formula; case; method; remark; energy of the molecule beside the bond before it reacts (relative to the free gas and the empty glass) [eV]
a-C:H with 36 at.% H (modeled as C96H54); reaction C=C + HBr → C(Br)-CH of one molecule with one C=C bond, at one 1.34 Å bond picked as typical, with the attacked C bonded to 1 H and 2 C, and the double bond's other C to 3 C at angles of 114° and 123° to the bond; r²SCAN on r²SCAN+rVV10 geometries; "not checked against measurements; the glass is a bond-switching model; other bonds change too; the molecule is no longer intact at the start"; 0.53
Hf2Si2O5N2 glass; reaction Si-N + HBr → Si-Br + H-N of one molecule with one Si-N bond, at one 1.78 Å bond picked for a low product and as typical, with the attacked Si bonded to 3 O and 1 N, and the leaving N to 3 Si at angles of 116° and 120° to the bond; r²SCAN+rVV10; "not checked against measurements; a learned potential made the glass; other bonds change too; the search is unsure in glasses with a metal"; 2.50
a-SiO_x with x = 1.75 (simulation cell: Si40O70); reaction Si-Si + H2 → Si-H + H-Si of one molecule with one Si-Si bond, at a 2.37 Å bond chosen for low transition-state and product energies, attacked Si: 3 O + 1 Si, leaving Si: 3 O + 1 Si at 107°, 110° and 112° to the bond; rev-vdW-DF2 on r²SCAN+rVV10 geometries; "not checked against measurements; the glass is a bond-switching model"; -0.11
WO3 glass; reaction W-O + NH3 → W-NH2 + H-O of one molecule with one W-O bond, representative 1.69 Å W–O bond, attacked W with 6 O neighbours, leaving O with 1 W neighbours; rev-vdW-DF2 on r²SCAN+rVV10 geometries; "not checked against measurements; a learned potential made the glass; other bonds change too; its cells are open ones, with large voids; the search is unsure in glasses with a metal"; -1.21
La2Si2O7 glass; reaction Si-O + HBr → Si-Br + H-O of one molecule with one Si-O bond, single typical site: bond length 1.66 Å, Si under attack with 4 O neighbors, departing O with 2 Si neighbors and a bond angle of 118°; r²SCAN on r²SCAN+rVV10 geometries; "not checked against measurements; a learned potential made the glass; other bonds change too; the search is unsure in glasses with a metal"; 2.31
H-free a-SiO_xC_y with 9 at.% C (cell composition Si42C10O64); reaction Si-O + H2S → Si-SH + H-O of one molecule with one Si-O bond, for one representative 1.66 Å Si–O bond, attacked Si coordinated by 3 O and 1 C, leaving O by 2 Si, Si–O–Si angle 129°; PBE0-D3(BJ) on r²SCAN+rVV10 geometries; "not checked against measurements; the glass is a bond-switching model"; -0.49
a-SiC:H with 42 at.% H (modeled as Si40C44H60); reaction Si-H + H2S → Si-SH + H2 of one molecule with one Si-H bond, at one Si–H bond of length 1.5 Å chosen for a low saddle-point energy, with nearest neighbours 1 H and 3 C for the attacked atom and 1 Si for the leaving atom; r²SCAN on r²SCAN+rVV10 geometries; "not checked against measurements; the glass is a bond-switching model"; 0.30
Y2O3 glass; reaction Y-O + H2 → Y-H + H-O of one molecule with one Y-O bond, breaking one 2.29 Å bond, chosen for its low saddle-point energy, between an attacked Y with 6 O ligands and a leaving O linking 3 Y at 104° and 151° to the bond; r²SCAN+rVV10; "not checked against measurements; a learned potential made the glass; the search is unsure in glasses with a metal"; 0.23
OSG (SiCOH) with one methyl group per Si atom (modeled as Si22C22O33H66); reaction Si-O + CH3OH → Si-OCH3 + H-O of one molecule with one Si-O bond, scissile bond of 1.64 Å chosen to give a low-energy transition structure, attacked Si center bearing 3 O and 1 C, departing O 2-fold coordinated by Si with a bond angle of 127°; rev-vdW-DF2 on r²SCAN+rVV10 geometries; "not checked against measurements; the glass is a bond-switching model"; -0.56
amorphous TiO2; reaction Ti-O + CH3OH → Ti-OCH3 + H-O of one molecule with one Ti-O bond, at one 1.84 Å bond picked for a low transition state, with the attacked Ti bonded to 6 O, and the leaving O to 2 Ti at an angle of 101° to the bond; r²SCAN on r²SCAN+rVV10 geometries; "not checked against measurements; a learned potential made the glass; other bonds change too; the search is unsure in glasses with a metal; includes a lasting rearrangement of the glass"; 0.44
Si46N32C26H28 model of a-SiCN:H at 21 at% H; reaction Si-H + HBr → Si-Br + H2 of one molecule with one Si-H bond, at one 1.49 Å bond picked for a low transition state, with the attacked Si bonded to H at 1.49, N at 1.81, C at 1.94 and C at 2.13 Å, and the leaving H to 1 Si; PBE0-D3(BJ) on r²SCAN+rVV10 geometries; "not checked against measurements; the glass is a bond-switching model; this glass's gap and easiest reactions may be those of defects"; -0.63
Si4O5N2 glass; reaction Si-N + HCl → Si-Cl + H-N of one molecule with one Si-N bond, for one typical Si–N bond of length 1.73 Å, Si bound to 2 O and 2 N, departing N bound to 3 Si, Si–N–Si angles of 107° and 129° to this bond; rev-vdW-DF2 on r²SCAN+rVV10 geometries; "not checked against measurements; a learned potential made the glass"; -0.44